Calculated properties

At the derived from r²SCAN, and from the RPA on the lowest face (on RPBE's orbitals, with r²SCAN's relaxation) level, InAlF6 (Fm-3m) shows a KIc (Griffith, RPA) of 0.5 MPa √m.